Computed values

Ti4Pd4Zn (I4/mmm), neutral Ti-site vacancy (V_Ti), 27-atom cell, from the pure elements
functional: r²SCAN
formation energy: 1.94 eV

Nb3VRu4 (P4/mmm), neutral Nb vacancy (14-fold site), 32-atom cell, from the pure elements
functional: HSE
remark: doubtful: it includes the strain energy of another functional's geometry
formation energy: 2.03 eV

Mg3CdZn3O7 (Cm), neutral Zn-site vacancy (V_Zn) (site 2 of 3), 28-atom cell, from the pure elements
functional: r²SCAN
formation energy: 6.24 eV

Mg3Zn8Ga (Cm), neutral Mg vacancy (next to 1 Ga, 3 Mg and 12 Zn), 36-atom cell, from the pure elements
functional: r²SCAN
formation energy: 0.94 eV